crystal; system; functional; remark; ⁷¹Ga quadrupole coupling constant (C_Q) [MHz]; asymmetry η_Q of the quadrupole coupling tensor
amorphous InGaZnO4 of low density (5.53 g/cm³); Ga atom (bonded to 5 O at 1.83 to 2.06 Å), defect-free, quenched sample 6; r²SCAN; "such values missed their lab check; a learned potential made the glass"; -16.5; 0.72
amorphous gallium zinc oxide with an atomic Ga:Zn ratio of 2:1; "Ga atom (neighbours O at 1.81, 1.86, 1.91 and 1.92 Å; nearest metal Ga at 2.78 Å; 2.18 Å from the defect) at an O vacancy (charge +2; the missing O was bonded to 3 Ga; nearest metals Ga at 2.2 Å, Ga at 2.2 Å, Ga at 2.8 Å, Ga at 3.3 Å and Zn at 3.4 Å)"; r²SCAN; "such values missed their lab check; a learned potential made the glass; includes a lasting rearrangement of the glass"; 38.3; 0.47